First-principles data

Calculations on AlInSb2 (P3m1, #156) with PBE yield a ΔH_f of -0.12 eV per atom.

With PBEsol, we obtain for Co3Ni (Pm-3m, #221) (remark: doubtful) a bulk modulus K of 237 GPa.